Calculated properties

LuFeC2 in No. 38 by GGA-PBEsol => V/N 11.1 Å³/atom
FeCoSb2 in No. 164 by r²SCAN => V/N 17.7 Å³/atom
B5O3N3 in Pmmn by AFQMC on cohesion (with the RPA's size correction) => cohesive energy from auxiliary-field quantum Monte Carlo 6.69 eV per atom, correlation fraction of the cohesive energy (E_coh^corr/E_coh) 27 %
SrCrTiO6 in P-1 by r²SCAN => V/N 13.0 Å³/atom